DFT results

Nb-doped InGaZnO$_{4}$ (R3m, 11.1% of Zn sites substituted, 1.4×10²¹ cm⁻³), crystal with Ga and Zn in separate layers, periodic array of neutral dopants, at the undoped r2SCAN lattice, no spin-orbit coupling; r²SCAN (remark: not checked against measurements); share of the conduction band edge on Nb: 0.6 %; spin splitting of the conduction band edge (minority minus majority): 0.026 eV
AlN(10$\bar{1}$0) passivated with NH$_{2}$ on Al and H on N, one on each top-layer atom, reaction N-AlMe(OiPr)* + H → N-Al(OiPr)* + CH4 (ligand's removal by a hydrogen atom; following N-H* + AlMe2(OiPr) → N-AlMe(OiPr)* + CH4; the grafted Al is bonded to one N and one NH2 of the surface), 0.93 nm² cell; transition-state theory on r2SCAN+rVV10 (remark: not checked against measurements); log10 of the rate constant of crossing the barrier in s⁻¹ (from the adsorbed state, 300 °C): 4.8; log10 of the rate constant of crossing the barrier in s⁻¹ (from the adsorbed state, 400 °C): 6.0
NH2 adsorbed on Ru(0001) precovered with 7.9 O per nm², 1.02 nm² cell; RPBE//rev-vdW-DF2 (remark: the same calculation in rev-vdW-DF2 missed its lab check on clean surfaces); formation energy (against NH3(g) and H2(g)): 0.13 eV; change in adsorption energy from the clean surface (positive if weaker): 0.31 eV
gaseous CHF3, name: trifluoromethane; B2GP-PLYP-D3(BJ)//ωB97X-D3(BJ); vertical ionization energy: 14.74 eV; adiabatic ionization energy: 13.53 eV
wurtzite GaN (space group P63mc), Ba on Ga's site, charge -1, no free-carrier scattering, 1e20 defects/cm³, averaged over directions; r2SCAN + T-matrix and Boltzmann transport (remark: this method missed its lab check on dopants that give free carriers; the defect's scattering is probably a little low); lattice thermal conductivity at 300 K (free paths limited by boundaries to 20 nm): 15.4 W/(m K); lattice thermal conductivity at 300 K (free paths limited by boundaries to 100 nm): 31.2 W/(m K); lattice thermal conductivity at 300 K (free paths limited by boundaries to 1000 nm): 49.5 W/(m K)
amorphous MoO3 with 4.1 OH per nm² (a model of molybdenum's native oxide), reaction O-H* + HfCp(OMe)3 → O-Hf(C5H5)(OMe)2* + MeOH (HfCp(OMe)3 = (cyclopentadienyl)trimethoxohafnium), 1.46 nm² cell, gas at 10 Pa; transition-state theory on r2SCAN+rVV10 (remark: this method missed its lab check on sticking probabilities; an upper limit; from a constrained structure, not a true saddle; includes a rearrangement of the surface; one patch of a glass that a learned potential made; with estimated vibrations); log10 of the net rate per site in s⁻¹, ignoring competing reactions (150 °C): 3.1; log10 of the net rate per site in s⁻¹, ignoring competing reactions (250 °C): 4.0; log10 of the net rate per site in s⁻¹, ignoring competing reactions (350 °C): 3.6; log10 of the net rate per site in s⁻¹, ignoring competing reactions (450 °C): 2.5
O vacancy plus 2 extra H atoms near the interface between (001)-oriented bixbyite In$_{2}$O$_{3}$ and an amorphous Al$_{2}$O$_{3}$ overlayer, 4.7 Å into the bixbyite In2O3 from interface 1; HISS (remark: one site in one model; the passivant doesn't stay bonded at the defect; not checked against measurements); passivation reaction energy (negative if exothermic) exchanging atoms with H2 molecules (Fermi level at mid-gap of bixbyite In2O3): -2.23 eV
the aqueous cleavage of the Ge-Ge bond of Ge(GeH3)F2-GeH3 (a cluster model of germanium) by OH⁻, 3 further explicit waters, etchant at 1 mol/L, associative path; r2SCAN-D4/SMD//B3LYP-D4 (remark: this method missed its lab check; ωB97M-V's barriers for Ge and SiGe are far above those from measured etch rates); Gibbs energy barrier at 25 °C (largest rise from the reactants or any minimum reached first): 94.8 kJ/mol; log10 of the Eyring rate per bond in s⁻¹ (25 °C, 1 mol/L of etchant): -3.8
pristine monoclinic HfO$_{2}$($\bar{1}$11) slab after adding 10.7 HCl per nm² as adsorbate, 1.31 nm² cell; r2SCAN+rVV10 (remark: a rebuilt layer, which a real surface needn't reach; from a provisional projection); mean Cl-Hf ICOHP (added Cl bonded to 1 Hf): -4.63 eV; mean Cl-Hf bond order ICOBI (added Cl bonded to 1 Hf): 0.76
reaction Mo((CH3)3CN)2Cl2* + SiH3* → Mo((CH3)3CN)2Cl* + SiH3Cl* on Mo(110); optB88-vdW//rev-vdW-DF2 (remark: the same calculation in rev-vdW-DF2 missed its lab check; only an estimate, as no saddle converged; the top lies below the separated reactants or products); activation barrier from the separately adsorbed reactants: 0.89 eV
gas-phase dissociative ionization e⁻ + Cu(OH)(Me-amd) → Cu(Me-amd) + OH⁺ + 2 e⁻, Me-amd: N,N'-dimethylacetamidinato; PBE0-D3(BJ)//ωB97X-D3(BJ) (remark: not checked against measurements; the double hybrid and the other functionals disagree); thermochemical threshold energy at 0 K: 16.23 eV
Hf(NEt2)4 adsorbed on hydroxylated anatase TiO2(001), with 4.7 terminal OH per nm², coverage 0.39 per nm², intact; rev-vdW-DF2//r2SCAN+rVV10 (remark: not checked against measurements; the gap nearly closes, so it's sensitive to the cell and method; the real surface's reconstruction is left out; at best metastable, as a reacted form is lower in r2SCAN+rVV10); adsorption energy (negative if bound): -0.84 eV
Al-doped anatase TiO$_{2}$ with 4 Al substituting for Ti and 2 oxygen vacancies per 8 formula units, lowest arrangement found, stress-free, space group P1, the ideal anatase cell's axes a ≤ b, single domain at 0 K and fixed strain; r2SCAN+rVV10 with PBEsol's Born charges and ε∞ (remark: this method missed its lab check; the anatase cell is probably only metastable; the anatase cell is partly reconstructed); mean static permittivity: 16.2; static permittivity along a: 11.6; static permittivity along b: 20.2; static permittivity along c: 16.8
bare Si(100), with buckled dimers (p(2×2)), surface Si atom (bonded to H and 3 Si; 0.3 Å below the adsorbate-free surface's top heavy atom) beside reacted HCl (split into Cl (on Si) and H (on Si)), coverage 0.85 per nm²; PBEsol ΔSCF on r2SCAN+rVV10 geometries (remark: other products may be lower); core-level Si 2p3/2 binding energy (from the vacuum level of the adsorbate-free surface, calibrated to one measured line): 104.62 eV; core-level Si 2p3/2 binding-energy shift (relative to the substrate's own line): 0.28 eV
TiN(111), with a full layer of NH in the places of the next N, etch step *Ti + *NH2 + HF(g) → *Ti-F + NH3(g) (HF turning NH2 into NH3; once the site has reacted with 1 HF), 0.93 nm² cell; r2SCAN+rVV10 (remark: not checked against measurements; a better way to the gas may need less); overall barrier (largest rise from any state to a later one, desorption included): 1.07 eV
amorphous InGaZnO4 (cooled at 3 K/ps), O atom (bonded to 2 In and 2 Zn; 2.75 Å from the defect) at an O vacancy holding one H (charge +1; as H on metal; the missing O was bonded to 3 In; nearest metals In at 1.9 Å, In at 2.2 Å, In at 2.3 Å, Ga at 2.9 Å and Ga at 3.5 Å); r²SCAN (remark: such values missed their lab check; a learned potential made the glass); quadrupole coupling C_Q of ¹⁷O: 3.84 MHz; field-gradient asymmetry η: 0.31
cubic rhodium aluminide (space group Pm$\bar{3}$m, No. 221), C bound to the Rh vacancy, C next to 4 Al and 1 Rh; r²SCAN; vibrational energy ħω of C in the fixed host (lowest of three modes): 54 meV; vibrational energy ħω of C in the fixed host (middle of three modes): 77 meV; vibrational energy ħω of C in the fixed host (highest of three modes): 77 meV
a-SiOCN containing 11 at.% H (Si$_{40}$O$_{40}$N$_{18}$C$_{10}$H$_{14}$ cell), reaction Si-N + H2O → Si-OH + H-N of one molecule with one Si-N bond, at one 1.73 Å bond picked as typical, with the attacked Si bonded to 2 O, 1 N and 1 C, and the leaving N to 3 Si at angles of 116° and 118° to the bond; transition-state theory on r2SCAN+rVV10 (remark: not checked against measurements; the glass is a bond-switching model; the attacked bond doesn't fully break; a higher saddle may lie on the way; no tunnelling or back reaction); log10 of the prefactor in s⁻¹ (including the zero-point term, 25 °C): 12.4; log10 of the rate constant in s⁻¹ (once the molecule is beside the bond, 400 °C): -4.4; log10 of the rate per bond in s⁻¹ (in equilibrium with the gas at 1 bar, 400 °C): -6.7; log10 of the prefactor in s⁻¹ (including the zero-point term, 400 °C): 11.5; log10 of the rate constant in s⁻¹ (once the molecule is beside the bond, 900 °C): 2.1; log10 of the rate per bond in s⁻¹ (in equilibrium with the gas at 1 bar, 900 °C): -1.7
clean, distorted cubic TaN(100) surface, N atom (bonded to 2 C and Hf, and to Ta of the surface; one of 3 alike) of intact adsorbed HfCp(NMe2)3, coverage 0.65 per nm²; r2SCAN ΔSCF on r2SCAN+rVV10 geometries (remark: its lab check passed, but had no case like this; the thin slab distorts; the surface is metastable, as it has a lower form; the slab is probably too thin, so it may be 0.4 eV off; a bond of the surface opens); core-level N 1s binding energy (from the Fermi level, calibrated to one measured line): 399.02 eV; core-level N 1s binding-energy shift (relative to the substrate's own line): 0.59 eV; initial-state part of the N 1s shift (relative to the substrate's own line): -0.56 eV; final-state (screening) part of the N 1s shift (relative to the substrate's own line): 1.15 eV
the gas-phase dissociation ZnMe(SiCl3)⁻ → ZnMe + SiCl3⁻; ωB97M-V//ωB97X-D3(BJ) (remark: not checked against measurements); dissociation energy at 0 K: 0.80 eV
single gas-phase pair of neutral Sn and La atoms, lowest electronic state found; scalar-relativistic r2SCAN; energy of the next electron configuration found above the lowest (1.5 Å apart): 0.71 eV; energy of the next electron configuration found above the lowest (1.6 Å apart): 0.01 eV; energy of the next electron configuration found above the lowest (1.8 Å apart): 0.22 eV; energy of the next electron configuration found above the lowest (2 Å apart): 0.45 eV; energy of the next electron configuration found above the lowest (2.2 Å apart): 0.90 eV; energy of the next electron configuration found above the lowest (2.4 Å apart): 0.53 eV
amorphous In-Ga-Zn oxide (In:Ga:Zn = 2:1:2), O atom (bonded to 1 In and 3 Zn; 3.96 Å from the defect) at interstitial H (charge +1; as a hydroxyl; nearest metals Zn at 2.4 Å, In at 2.5 Å, Ga at 2.5 Å, Ga at 2.5 Å and Zn at 2.6 Å); HSE06 on r2SCAN geometries (remark: such values missed their lab check; a learned potential made the glass); quadrupole coupling C_Q of ¹⁷O: 1.55 MHz
gaseous ReO3, name: rhenium trioxide; ωB97M-V//ωB97X-D3(BJ) (remark: not checked against measurements); adiabatic ionization energy: 10.75 eV; vertical electron affinity: 3.38 eV; adiabatic electron affinity: 3.61 eV; anion vertical detachment energy: 3.77 eV
amorphous-phase Si$_{3}$N$_{4}$, one H2 molecule, at one cell's bottleneck, in a ring of 4 Si and 4 N atoms, centred 1.8 Å from the nearest atom of the undisturbed glass, closest contact H to Si 1.87 Å; r2SCAN+rVV10 (remark: a learned potential made the glass; for the intact gas, which may also react with the glass); length of the hop over the barrier: 6.1 Å; largest net move of an atom of the glass in the hop over the barrier: 0.4 Å; barrier of that single hop from its shallower side (at coarser settings): 1.41 eV; barrier of that single hop from its deeper side (at coarser settings): 2.36 eV